r²SCAN on HSE06 geometries run on 4H-SiC (P6_3mc, hexagonal), O_i-O_i associate, 4H stacking, Q = +1 e, electron spin 1/2, symmetry ≈ Cs (remark: this charge is never the stable one) finished: net spin on all the C atoms = 0.85 electrons, net spin on all the O atoms = 0.07 electrons, net spin on all the Si atoms = 0.07 electrons